First-principles data

ordered Mg0.75Zn0.25O (Pm-3m), (001) in-plane biaxial strain of +2% / PBEsol (remark: without LO-TO splitting) / highest optical phonon frequency at Γ 536 cm-1
Ba2SrAl2O6 (C2/m) / HSE06 / calculated band gap 4.2 eV
monoclinic HfO2 (P21/c), +4.5% shear strain between [100] and [010] / r2SCAN / mean nearest-neighbour (NN) spacing 2.066 Å / shortest O–X distance (X in the first shell) 2.008 Å / maximum first-shell bond length around oxygen 2.298 Å
MgLaZn2Cd (I-4m2), on the lattice of MgLaZn2In / HISS / density of states N(E) averaged over approximately EF ± 0.2 eV 0.700 states/eV per atom
Zr3SeTe5 (P3m1), (0001) in-plane biaxial strain of +0.8% / mBEEF / calculated band gap 0.0 eV
Hf2Ir6C (Fm-3m) / PBEsol / min. optical phonon freq. at Γ (imag. as negative) 98.31 cm-1 / electron-phonon interaction constant lambda 0.256 / electron MFP at 300 K 7.942 nm
Zr2NbCo2 (Immm) / r2SCAN (remark: without LO-TO splitting) / highest optical phonon frequency at Γ 247 cm-1
ordered Ca0.8Sr0.2O (I4/m) / evGW0@r2SCAN / calculated direct gap Eg,dir 6.140 eV
monoclinic Cu2SiS3 (Cc), (001) in-plane biaxial strain of +1.5% / r2SCAN / maximum first-shell bond length around silicon 2.242 Å / ε⊥ (normal to the (001) plane) -0.961 %
Nb3Co (Pm-3n) / PBEsol / V/N 16 A^3/atom
LaRhSi3 (Fmm2) / HISS / density of states N(E) averaged over approximately EF ± 0.4 eV 0.251 states/eV per atom
Nb2ZnC (P63/mmc) / PET-OMAD-S (machine-learned potential) / V/N 14 A^3/atom
Rb2NaRhF6 (Fm-3m), on the lattice of K2NaRhF6 / LDA / calculated direct gap Eg,dir 2.035 eV
TaNiGa (P-6m2) / r2SCAN / formation energy -0.3 eV/atom
ordered Cd0.75Hg0.25Se (Cm) / SevenNet-0+D3(BJ) (machine-learned potential) / highest zone-center phonon frequency of the computed cell 180.3 cm-1 / mixing energy relative to CdSe and HgSe in the P63mc structure 3.993 meV atom⁻¹
EuAgTeF (P4/nmm), using the EuAgSeF cell parameters / SevenNet-0 (machine-learned potential) / min. optical phonon freq. at Γ (imag. as negative) 56.15 cm-1
MgZrTeO6 (P312), (11-20) in-plane biaxial strain of +1% / TM / energy difference ΔE with respect to the unstrained lattice 1.138 meV atom⁻¹ / ⟨σ∥⟩ (tension positive) 1.777 GPa
BiSeCl (P3m1) / HSE06+D3 / calculated band gap 2.0 eV
Rb2CaF4 (I4/mmm) / r2SCAN+D3(BJ) / min. optical phonon freq. at Γ (imag. as negative) 58.38 cm-1 / orientationally averaged electronic relative permittivity εr,∞ 2.038 / direction-averaged n(0) 1.428 / ne − no 0.006
ScPt2Al (P63/mmc) / r2SCAN / ρ_calc 11.31 g cm⁻³ / mean nearest-neighbour (NN) spacing 2.629 Å / a 4.232 Å / lattice parameter c 8.750 Å / mean bond length between the Al site and its 6 nearest neighbours 2.566 Å
Mg2ScNbO6 (C2/m) / r2SCAN+D3(BJ) (remark: doubtful: it includes the strain energy of another functional's geometry) / formation energy -3.1 eV/atom
ordered Mg0.5Zn1.5Pd (P6/mmm) / PBEsol / density of states N(E) averaged over approximately EF ± 0.2 eV 0.320 states/eV per atom
Cd2Si2PSbAs2 (C2), +1% uniaxial strain along [010] / PBEsol / energy difference ΔE with respect to the unstrained lattice 0.462 meV atom⁻¹ / uniaxial stress (tension positive) 0.615 GPa
ordered Al0.75Ga0.25P0.5As0.5 (Amm2), -1.6% [100] uniaxial strain / r2SCAN / static dielectric constant κ 10
Pt (R-3m) / PBEsol (remark: without LO-TO splitting) / highest optical phonon frequency at Γ 167 cm-1
Ti2InS (R3m) / SOGGA11 / formation energy -0.9 eV/atom
LuGeS (P4/nmm) / PBEsol / ρ(300 K) 19 μΩ cm
Ti2CoAl3 (R-3m) / HSE06 / density of states N(E) averaged over approximately EF ± 0.2 eV 0.524 states/eV per atom / Hill-averaged shear modulus GH 99.79 GPa / VRH Young's modulus 243.8 GPa / elastic constant C11 259.1 GPa / elastic constant C12 82.99 GPa / elastic constant C13 81.54 GPa
In3Al4As7 (R3m) / HSE06 (remark: without LO-TO splitting) / highest optical phonon frequency at Γ 383 cm-1
Zn2SnTe2Se2 (P2) / HSE06 / V/N 29 A^3/atom
PbB2SiO6 (R-3) / PBEsol / effective mass of electrons 1.28 m0
ordered Hf0.5Zr0.5S1.5Se0.5 (Cm) / LDA (remark: doubtful: it includes the strain energy of another functional's geometry) / formation energy -1.6 eV/atom